DFT results

Rh + Te system (two neutral atoms in free space), lowest electronic state found, relative to the separate atoms; scalar-relativistic LDA (remark: not checked against measurements); interaction energy (1.4 Å apart) 40.75 eV; interaction energy (1.5 Å apart) 23.99 eV; interaction energy (1.6 Å apart) 13.11 eV; interaction energy (1.8 Å apart) 1.683 eV; interaction energy (2 Å apart) -2.727 eV; interaction energy (2.2 Å apart) -4.309 eV
wurtzite Al0.75Sc0.25N with As on 4.17% of the anion sites, stress-free, one quasi-random Al36Sc12N46As2 cell; r2SCAN+rVV10 (remark: the same calculation in HSE06 missed its lab check); computed band gap (counting any defect levels) 2.89 eV
silicon (100)-(2×1) surface, dimer dangling bonds each saturated by one H, reaction Si-H* + MoCl5 → Si-Cl* + MoHCl4 (ligand's swap with surface hydrogen), 1.18 nm² cell; HSE06-D3(BJ)//r2SCAN+rVV10 with a ωB97M-V cluster correction (remark: not checked against measurements); activation barrier (from the adsorbed state) 0.75 eV; transition-state energy (relative to the separated reactants) -0.16 eV; reverse barrier (from the adsorbed products) 0.87 eV; overall barrier (largest rise from any state to a later one, desorption included) 0.75 eV
HF attack on cluster-modeled low-k organosilicate (SiF3-CH3) in water with Si-C bond rupture, 3 further explicit waters, etchant at 1 mol/L, associative path; ωB97M-V/SMD//B3LYP-D4 (remark: this method missed its lab check; the change with temperature is unreliable); Gibbs energy barrier at 80 °C (largest rise from the reactants or any minimum reached first) 151.1 kJ/mol; log10 of the Eyring rate per bond in s⁻¹ (80 °C, 1 mol/L of etchant) -9.5
bare Pt(111), reaction MoO2Cl2 → MoO2Cl* + Cl* at a full inhibitor layer of bis(dimethylamino)dimethylsilane (bound by SiMe2(NMe2)2 → SiC6H17N2* + ½ H2; 1.2 per nm²), less one molecule per cell,, 1.67 nm² cell, gas at 10 Pa; transition-state theory on r2SCAN+rVV10 (remark: not checked against measurements; the product can fall back, so it assumes a further step that takes 1 s; with estimated vibrations); log10 of the net rate per site in s⁻¹, ignoring competing reactions (250 °C) 4.1; log10 of the net rate per site in s⁻¹, ignoring competing reactions (400 °C) 2.1; log10 of the net rate per site in s⁻¹, ignoring competing reactions (550 °C) -0.6
(111)-oriented CoSi2 with a bare surface ending in the atomic planes Si, Co, Si, Cl atom (bonded to Al) of intact adsorbed AlCl3, coverage 0.91 per nm²; r2SCAN ΔSCF on r2SCAN+rVV10 geometries (remark: its lab check passed, but had no case like this); core-level Cl 2p3/2 binding energy (from the Fermi level, calibrated to one measured line) 198.52 eV
(2×1) Si0.5Ge0.5(100) with one hydrogen atom chemisorbed on each atom of the surface dimers, etch step (*Si)2(*SiH)Ge(OH) + H2O(g) → (*Si)2Ge(OH)2 + *SiH2 (H2O breaking the Ge-Si dimer bond), at the Ge that starts bonded to O at 1.81, Si at 2.40, Si at 2.42 and Si at 2.46 Å, whose 2.46 Å bond breaks, 1.22 nm² cell; r2SCAN+rVV10 (remark: this method missed its lab check on barriers; one random arrangement of the alloy); activation barrier (from the adsorbed state) 1.47 eV; transition-state energy (relative to the separated reactants) 0.95 eV; reverse barrier 1.32 eV
cubic Ir [Fm-3m], freestanding 0.68-nm-thick (110)-oriented thin film, 5 atomic layers, 300 K, current along [1-10]; RPBE on rescaled r2SCAN geometries (remark: not checked against measurements; functionals differ widely on its moments); ballistic conductance per width (Fermi level shifted by -0.2 eV) 12.5 G₀/nm; ballistic conductance per width (Fermi level shifted by -0.1 eV) 14.0 G₀/nm; ballistic conductance per width (Fermi level shifted by +0.1 eV) 13.9 G₀/nm; ballistic conductance per width (Fermi level shifted by +0.2 eV) 14.4 G₀/nm
alpha-As2Te3 [C2/m], Si on As's site, on the 4i site with 6 Te neighbours at a mean 2.87 Å; HSE06 (remark: spin-orbit coupling matters here, and is left out; a charge may not be stable; this method missed its lab check); transition level above valence band (+1/0) 0.43 eV; transition level below conduction band (+1/0) 0.33 eV; transition level above valence band (0/-1) 0.48 eV; transition level below conduction band (0/-1) 0.28 eV
hydroxylated (001) surface of monoclinic HfO2, bearing 7.6 bridging OH groups per square nanometre, reaction O-H* + O-HfCl3* → (O)2HfCl2* + HCl (later ligand exchange; following O-H* + HfCl4 → O-HfCl3* + HCl; the grafted Hf is bonded to two O and one OH of the surface; one surface proton has also moved), 1.06 nm² cell; HSE06-D3(BJ)//r2SCAN+rVV10 (remark: r2SCAN+rVV10 missed its lab check on barriers; may be largely strain; the saddle may be that of another motion); activation barrier 1.49 eV; reverse barrier (from an intermediate) 0.79 eV; overall barrier (largest rise from any state to a later one, desorption included) 1.88 eV
Al(OMe)3 adsorbed on α-cristobalite SiO2(101) with 4.9 single silanols per nm², coverage 0.61 per nm², intact; r2SCAN+rVV10 (remark: this method missed its lab check; counts from the monomer, though the vapour can be largely dimers); adsorption energy (negative if bound) -1.94 eV
O-site vacancy in a low-density amorphous InGaZnO4 model (5.53 g/cm³), mean over O sites bonded to 1 Ga + 3 Zn; r2SCAN (remark: a learned potential made the glass; not checked against measurements); energy relative to the average O site (charge +2) -0.16 eV